{"compound": "H segregated at the Σ5 (310)[001] symmetric tilt grain boundary in fcc Cu", "system": "substituting for Cu 1.0 Å from the boundary plane, one solute atom per 0.81 nm²", "method": "r²SCAN", "remark": "this method missed its lab check; the solute relaxes over 1 Å off that site", "E_seg relative to an interstitial site in bulk Cu (negative if bound) [eV]": 0.32}